Calculated properties

[r2SCAN] CoAuS2 (space group R-3m): shortest Co–S bond length = 2.25 Å, shortest Au–S bond length = 2.31 Å
[HSE06] Na3HoSi2O7 (space group No. 176) (remark: 4f levels left out): computed direct gap Eg^dir = 5.75 eV
[r2SCAN] ScPdAs (space group No. 186): interband contribution to ε2 at 3 eV = 17, interband contribution to ε2 at 5 eV = 9.2
[r²SCAN+U] GaPuF6 (space group No. 225): volume magnetization μ0M = 0.40 T
[r²SCAN+rVV10] Rb3Ce2ThTe6 (space group No. 12): magnetization M = 0.0 Bohr magnetons per atom
[r2SCAN] CsEuW2O8 (space group No. 15): average Bader charge of Cs = 0.88 e, average Bader charge of Eu = 2.21 e, average Bader charge of W = 3.07 e, average Bader charge of O = -1.15 e
[r²SCAN+U] Co2OF3 (space group No. 63): electric field gradient Vzz at O = -3.76 ×10²¹ V/m², EFG asymmetry parameter η at the O site = 0.65, absolute value of the nuclear quadrupole coupling constant of oxygen = 2.33 MHz, highest O NQR frequency = 0.653 MHz
[r²SCAN+rVV10 shifted to the HSE06 gap] C17H16AgClN2 (space group No. 2): E_onset (direct absorption, α = 1/μm) = 4.70 eV, computed absorption onset energy minus bandgap = 0.18 eV, E_onset (direct absorption, α = 10/μm) = 5.31 eV, optical absorption coefficient for vertical transitions at a wavelength of 589 nm = 0.00 per μm, ideal solar cell efficiency for a 0.5 μm thick absorber with direct absorption only = 0.0 %
[HSE06] Ag2SnCl6 (space group No. 148): computed band gap = 3.2 eV
[r2SCAN] TiCoBeGa (space group No. 216): average Bader charge of Ti = 1.21 e, average Bader charge of Co = -1.24 e, average Bader charge of Be = 0.94 e, average Bader charge of Ga = -0.91 e
[r2SCAN] Zr2B (space group Cmcm) (remark: metallic, and in good metals electrons carry most of the heat): K/G = 1.57, longitudinal wave speed cL = 5.96 km s⁻¹, transverse sound velocity = 3.50 km s⁻¹, average sound velocity = 3.88 km s⁻¹, Debye temperature (ΘD) = 451 K, κph,min = 1.1 W/mK
[r2SCAN] NdNpO4 (space group No. 166) (remark: 4f levels left out): computed band gap = 0.5 eV
[r²SCAN+U+rVV10] C4H6NiO6 (space group P21/c): magnetization M = 0.0 Bohr magnetons per atom
[r2SCAN] Sc6P3Se2S (space group No. 12): interband contribution to ε2 at 3 eV = 8.0, interband contribution to ε2 at 5 eV = 9.0
[r2SCAN] MnTa2Te4 (space group No. 12): volume per atom = 25 A^3/atom
[r2SCAN] Fe2Ge (space group No. 62): resistivity × MFP, worst axis = 13.2 ×10⁻¹⁶ Ω m², spin polarization of the current = 66 %